First-principles data

When SnCo2Zr2 (Cmmm) is calculated with AM05, the enthalpy of formation is -0.47 eV/atom.
We ran SevenNet-0 (machine-learned potential) on Ti6N2O (P-31m) and found that its lowest optical phonon frequency at Γ (imaginary shown as negative) is 131.6 cm-1.